DFT results

crystal & symmetry & functional & lowest zone-center optical phonon frequency (negative if imaginary) [cm^-1] \\
\hline
SnNi$_{6}$W & P4/mmm & HISS & 109.4 \\